DFT results

With PBEsol+DMFT, we obtain for a neutral cobalt-site vacancy (V_Co) in Co₂AuS₄ in I4₁/amd (28-atom host supercell) a largest lasting moment of a d shell in the paramagnet of 0.164 μB and a largest instantaneous moment of a d shell of 1.377 μB.
Calculations on Ba₄PbAt₄ in C2/m with HSE06 hybrid DFT yield a formation energy of -1.70 eV per atom.
With r2SCAN+D3(BJ), we obtain for an atomically thin sheet of Ga₂TeS in P3̄m1 (1 monolayer) a cleavage energy of 0.27 J/m².
With HSE06 hybrid DFT, we obtain for Hf₃C₂Si in P6₃/mmc a formation energy of -0.95 eV per atom.
With HSE06 hybrid DFT, we obtain for Mg₃TaPd₄ in P4/mmm (remark: doubtful: it includes the strain energy of another functional's geometry) a formation energy of -0.71 eV per atom.
With SCAN+rVV10, we obtain for CrIr₂ in Cmcm (remark: doubtful: it includes the strain energy of another functional's geometry) a formation energy of -0.20 eV per atom.
With r2SCAN+SOC, we obtain for Na substituting for Ge in A15 V3Ge in Pm-3n (1 in 8) a density of states within about 0.4 eV of the Fermi level of 1.126 states/eV per atom.
Calculations on a (100)-oriented surface of Au₅Zn₂ in C2/c (t_film = 12.7 Å) with HSE06 hybrid DFT yield a theoretical band gap of 0.00 eV.
With MS0, we obtain for In substituting for Al in Ga3AlNP3 in Pmm2 (1 in 4) (remark: doubtful: it includes the strain energy of another functional's geometry) a substitution energy of 1.54 eV.
With SCAN, we obtain for Hf3Pt2S3Se7 in P3m1 a theoretical widest gap near the Fermi level of 0.257 eV and a theoretical gap between filled and empty levels of 0.257 eV.
With r2SCAN meta-GGA, we obtain for a (100)-oriented film of Pd₈SbTe₂ (~7 Å thick, indexed on the ordered crystal's axes, outermost Te replaced by Se) a theoretical band gap of 0.00 eV.
With HSE06 hybrid DFT, we obtain for La₅Y₃Bi₄As₂Te₂ in Cm a density of states within about 0.4 eV of the Fermi level of 0.281 states/eV per atom and an energy of mixing from La4Bi2AsTe and Y4Bi2AsTe in the P2/m structure of 22.11 meV/atom.
With HISS, we obtain for a (110)-oriented surface of SrSbS₂I in P2₁/m (t_film = 16.8 Å) (remark: doubtful: it includes the strain energy of another functional's geometry) a surface energy of 0.11 J/m².
With DFT (PBEsol), we obtain for a neutral chlorine interstitial (Clᵢ) in LaSeCl in Pnma (24-atom supercell, elemental reference states) a formation energy of 1.72 eV.
With r2SCAN meta-GGA, we obtain for the (010) surface of Pb5S3Te2 in R-3m (8.7 Å film) a mean distance to the nearest neighbour of 2.835 Å, a distance between the film's outermost nuclei of 7.222 Å and a shortest distance between two atoms of 2.735 Å.
Calculations on a (101)-oriented surface of Sr₂Cu in I4/mcm (t_film = 10.3 Å) with HISS yield a density of states within about 0.2 eV of the Fermi level of 0.718 states/eV per atom.